DFT-r2SCAN predicts that ZrGe₂C₃ [Imm2] has a formation energy from the elements of 0.24 eV atom⁻¹. r²SCAN+rVV10 predicts that AgAuGa₂Se₄ [I4̄] has a formation energy from the elements of -0.43 eV atom⁻¹. DFT-PBEsol gives La4PtIn3 [Pmm2] a formation energy from the elements of -0.59 eV atom⁻¹. PET-MAD-S 1.6 (machine-learned potential) gives Mg₂In [P6̄2m] (remark: doubtful: it relaxed to a cell whose proportions differ from the given one's by over 8%) a formation energy from the elements of -0.14 eV atom⁻¹.